Formula & Symmetry & Theory & Magnetic moment per atom [μB per atom] \\
\hline
Sc6Se2S & P21/c & r2SCAN & 0.00 \\
rhombohedral InNi$_{16}$La$_{2}$ & R3m & r2SCAN & 0.33 \\
monoclinic RhCoCsSe$_{3}$ & P2$_{1}$/m & r²SCAN+rVV10 & 0.00 \\
trigonal Os$_{2}$CaBa$_{3}$O$_{9}$ & P$\bar{3}$m1 & r2SCAN & 0.00 \\
monoclinic TiBiSe$_{2}$ & P2/c & r2SCAN & 0.00 \\
monoclinic VTlPS$_{5}$ & C2/m & r2SCAN & 0.12 \\
rhombohedral RhRb$_{2}$Te$_{3}$O$_{12}$ & R$\bar{3}$m & r2SCAN & 0.00 \\
triclinic PuCu$_{2}$Cl$_{8}$ & P$\bar{1}$ & r²SCAN+rVV10 & 0.18 \\